{"formula": "MnTe", "sg": "I-4m2", "xc": "PBEsol+SOC", "total magnetic moment per atom [Bohr magnetons per atom]": 0.00}
{"formula": "Co9AgCu2", "sg": "P-1", "xc": "DFT-HSE06", "D(E) averaged from about 0.4 eV below to about 0.4 eV above EF [states/eV per atom]": 0.300, "spin polarisation in the vicinity of the Fermi level [%]": -28.50, "highest spin magnetic moment among all atomic sites [μB]": 2.221}
{"formula": "CdSn3S4", "sg": "R-3m, #166", "xc": "DFT-PBEsol", "E_form [eV/atom]": -0.47}
{"formula": "A15 Mo3Al", "sg": "Pm-3n", "case": "+2% uniaxial strain along [111]", "xc": "EAM (force field)", "atomic volume [Å³ per atom]": 16.6}